Computed values

formula	experiment	theory	result
2H-molybdenum diselenide	band gap 1.1 eV (2H, indirect)	OFR2	theoretical bandgap 1.01 eV
downeyite (selenium dioxide)	a = 8.35, c = 5.05 Å (tetragonal)	GGA-PBEsol	unit-cell edge length a 8.353 Å; c lattice constant 5.081 Å